compound & symmetry & case & theory & remark & result \\
\hline
atomic O adsorbed on Ge(100)-(2×1), with one SH and one H on each dimer, and every SH on the same side of the row & - & coverage 0.78 per nm² & HSE06-D3//r2SCAN+rVV10 & not checked against measurements; a bond of the surface opens & adsorption energy (negative if bound) -5.20 eV; adsorption energy (against half a free O2 molecule) -2.49 eV \\
Ru & Fm3̄m, no. 225 & V solute atom at an Ru lattice site, coherent TB on (111), & DFT-r2SCAN & this method missed its lab check; the reference site may not be converged & change in the fault energy per 1% of sites (estimated for a dilute random solution) -8.8 mJ/m² \\
CH₃NC(CH₃)NCHO(a) → CH₃NC(CH₃)NCO(a) + H(a) on the Cu(111) facet & - & - & rev-vdW-DF2 & not checked against measurements & reaction energy (each species adsorbed separately) 0.73 eV \\
α-cristobalite SiO2(101) with 4.9 single silanols per nm² & - & C atom (bonded to H, O and 2 C; one of 3 alike) of intact adsorbed Al(OiPr)3, coverage 0.61 per nm² & HSE06 ΔSCF on r2SCAN+rVV10 geometries & its lab check passed, but had no case like this & core-level C 1s binding energy (from the vacuum level of the adsorbate-free surface, calibrated to one measured line) 291.60 eV \\
B-doped anatase TiO₂ with 2 B substituting for Ti and 1 oxygen vacancy per 8 formula units & - & lowest-energy config. found, stress σ = 0 & HSE06 on r2SCAN+rVV10 geometries & the same calculation in r2SCAN+rVV10 missed its lab check; the rutile cell is probably only metastable; the anatase cell is probably only metastable; these methods wrongly put other TiO2 phases below rutile & energy relative to the rutile phase -102.1 meV per formula unit \\
gaseous diethylzinc (ZnEt2) & - & C atom (bonded to 3 H and C; one of 2 alike), molecule in isolation & RPBE ΔSCF on r2SCAN+rVV10 geometries & its lab check passed, but lacked some of these elements & core-level C 1s binding energy (from the vacuum level, calibrated to one measured line) 290.33 eV; core-level C 1s binding-energy shift (relative to C bonded to 4 H in gaseous CH4) -0.51 eV \\
Mo(110) surface with a 1/2 ML (2×1) oxygen overlayer in threefold sites & - & surface Mo atom (bonded to 2 O and 10 Mo, and to N of the adsorbate; 1.0 Å below the adsorbate-free surface's top heavy atom) beside reacted Hf(NMe2)4 (split into C6H18HfN3 (on Mo and O) and C2H6N (on Mo)), adsorbate coverage of 0.89 per nm² & RPBE ΔSCF on r2SCAN+rVV10 geometries & its lab check passed, but had no case like this; other products may be lower & core-level Mo 3d5/2 binding energy (from the Fermi level, calibrated to one measured line) 228.36 eV; core-level Mo 3d5/2 binding-energy shift (relative to the substrate's own line) 0.46 eV \\
Be-doped wurtzite Al₀.₇₅Sc₀.₂₅N with 18.8% cation substitution and compensating N vacancies on 6.25% of N sites & - & fully relaxed Al₂₇Sc₁₂Be₉N₄₅ supercell, one special quasi-random structure & DFT (LDA) & the same calculation in r2SCAN+rVV10 missed its lab check & electromechanical coupling kt² 26.8 % \\